r2SCAN gives FeSbF8 in C2/m a formation energy from the elements of -2.41 eV per atom.
r2SCAN predicts that K1 La1 O2 in Fd-3m has a formation energy from the elements of -2.86 eV per atom.
r2SCAN+rVV10 gives SiP2O7 (silicon pyrophosphate) in P63/m a formation energy from the elements of -2.54 eV per atom.
r2SCAN predicts that Rb4F7 in I23 has a formation energy from the elements of -2.12 eV per atom.